First-principles data

At the r2SCAN meta-GGA level, ordered Hf0.5Ti0.5Ir2Ga (space group Cmmm) shows an energy of formation of -0.87 eV per atom.

At the HSE06 hybrid DFT level, FeTi2O5 (space group Cmcm) shows a theoretical band gap of 1.94 eV.

According to optB88-vdW, a neutral Ca vacancy in Ca2BiTaO6 (space group R-3) (30-atom cell, from the pure elements) (remark: doubtful: it includes the strain energy of another functional's geometry) has a defect formation energy of 7.65 eV.

According to HSE06 hybrid DFT, Ti2MoRu intermetallic (space group P4/mmm) has a density of states within about 0.4 eV of the Fermi level of 0.704 states/eV per atom.

At the r2SCAN meta-GGA level, Nb3Ti3Ge2Si (space group P-62m) shows an energy of formation of -0.66 eV per atom.

At the HSE06 hybrid DFT level, LaYZnAl intermetallic (space group F-43m) shows a density of states within about 0.4 eV of the Fermi level of 0.564 states/eV per atom.

According to HSE06 hybrid DFT, the (010) surface of Ca2ScSbO6 (space group P21/c) (5.6 Å film) has a theoretical band gap of 4.10 eV.

At the DFT (PBEsol) level, the Au_Rh defect in ScHfRhCo intermetallic (space group F-43m) (1/8 substitution) shows a density of states within about 0.4 eV of the Fermi level of 0.736 states/eV per atom, a spin polarisation near the Fermi level of 2.11 %, a net spin moment of the cell of 4.3 μB and a largest spin moment on one atom of 0.647 μB.

According to r2SCAN+SOC, Hf3Ti4N7 (hafnium titanium nitride) (space group I4mm) has a density of states within about 0.4 eV of the Fermi level of 0.392 states/eV per atom.

At the r2SCAN meta-GGA level, the vanadium(II) sulfide (11-20) surface (space group P-6m2) (slab thickness = 7.8 Å) (remark: doubtful) shows a density of states within about 0.2 eV of the Fermi level of 0.392 states/eV per atom, a spin polarisation near the Fermi level of 5.55 % and a largest spin moment on one atom of 2.063 μB.

At the r2SCAN meta-GGA level, the Ti_Zr defect in ZrTa3C4 (zirconium tantalum carbide) (space group Pmmm) (1/4 substitution) shows a density of states within about 0.4 eV of the Fermi level of 0.312 states/eV per atom.

According to r2SCAN meta-GGA, the Sc_In defect in NaCl-type indium(II) selenide (3.7% Sc substitution) has a lattice constant a of 5.870 Å, a mean distance from the doped site to its 6 nearest neighbours of 2.742 Å and a change in volume per atom of 0.358 %.